| compound | case | functional | remark | result |
|---|---|---|---|---|
| Be and Sn co-doped wurtzite AlN (16.7% and 16.7% of cation sites, respectively) | cell relaxed to zero stress, single Al32Be8Sn8N48 SQS, all units switched together via the layered hexagonal phase | r2SCAN | not checked against measurements | switching barrier 297.4 meV per formula unit; energy of the reversed state relative to the start, with the dopants left in place -2.9 meV per formula unit; spontaneous polarization (half the charge switched along c) 133.3 μC/cm² |
| a 2-atom Re cluster on bare monoclinic HfO2(-111) | lowest form found, unreacted with the surface | PBEsol | the same calculation in r2SCAN+rVV10 missed its lab check; rests on an intact structure that is metastable against reacting with the surface | binding energy per atom against isolated adatoms (positive if bound) 1.59 eV; energy to detach one atom as an isolated adatom 3.19 eV; energy per atom relative to the bulk metal 4.48 eV; binding energy per atom against free atoms (positive if bound) 4.31 eV |
| a-SiO2 surface at a coverage of 4.1 OH/nm² | band of the rock of CH3 bonded to N (the lower in wavenumber of 2 such; 3 modes per cell) at the reacting site after the step O-H* + Hf(NEtMe)4 → O-Hf(NEtMe)3* + HNEtMe, slab model with a cell area of 1.5 nm² | rev-vdW-DF2 | not checked against measurements; one small patch, and a learned potential made the glass; the product may have lower forms | infrared intensity (per cell, field normal to the surface) 1.4 km/mol |
| zinc-blende Si0.5Ge0.5 | Ag incorporated on the Si sublattice (Ag_{Si}), an ordered alloy, charge -2, spin 1/2, about C1 symmetry, nucleus: Ge with 4 Si at 2.40 to 2.41 Å, 3.89 Å from the atom with the most spin | DD-PBE0 on HSE06 geometries | - | net spin on the atom (in its Voronoi cell) 0.030 electrons |
| InGaZnO4 (amorphous, low density, 4.75 g/cm³) | In atom (neighbours O at 1.99, 2.15, 2.16 and 2.26 Å; H at 1.84 Å; nearest metal Ga at 3.01 Å; 1.84 Å from the defect) at an O vacancy holding one H (charge 0; as H on metal; the missing O was bonded to 2 In and 1 Zn; nearest metals In at 2.1 Å, Zn at 2.5 Å, In at 2.5 Å, Zn at 2.6 Å and Zn at 3.7 Å) | HSE06 on r2SCAN geometries | a learned potential made the glass; this form is never the stable one in HSE06 | net s spin on the atom (in its PAW sphere) 0.004 electrons; net p spin on the atom (in its PAW sphere) 0.003 electrons; net d spin on the atom (in its PAW sphere) 0.002 electrons |
| Si3N4-on-silicon system with (111) substrate orientation | Si atom (bonded to 4 N at 1.69 to 1.90 Å; 3.3 Å from the defect's centre; 1.4 Å into the amorphous Si3N4 from the interface) at an N vacancy (charge +1; 1.2 Å into the amorphous Si3N4 from the interface) in a stack | PBEsol ΔSCF on HSE06 geometries | atoms' shifts narrowly missed their lab check; one small model of the interface; atoms move off their sites; the frozen core made Si's shifts 12% too large in test molecules | core-level Si 2p binding-energy shift (relative to the same atom without the defect) 0.72 eV; initial-state part of the Si 2p shift (relative to the same atom without the defect) 0.74 eV; final-state (screening) part of the Si 2p shift (relative to the same atom without the defect) -0.02 eV |
| Si dangling bond back-bonded to three Si atoms near the SiO2/Si(001) interface (model 3) | 0.8 Å into the Si from interface 2, total charge 0, reaction: Si• + HCl → Si-Cl + H | HISS | one path at one site in one model; the start was held apart, and is no minimum; the released atom ends up bonded, not free; may include a change elsewhere in the stack; not checked against measurements | energy of the initial state relative to the neutral dangling bond alone and HCl in the gas 1.04 eV |
| amorphous Si3N4 bearing fluorine and NH in a rearranged geometry | one impact of a neutral 25 eV Br atom, θi = 0°, b = 1.77 Å from H at +0.7 Å and 1.30 Å from N at 0 Å relative to the top, T_slab = 0 K, depth positive below the host's top atom and negative above | r2SCAN molecular dynamics | one trajectory, not a mean; a learned potential made the glass | gain in potential energy (at 47.3 fs) 9.66 eV; gain in potential energy (at 67.6 fs) 10.59 eV; gain in potential energy (at 148 fs) 12.90 eV; gain in potential energy (at 269.7 fs) 9.85 eV; gain in potential energy (at 390.7 fs) 7.78 eV; gain in potential energy (at 470.8 fs) 5.21 eV |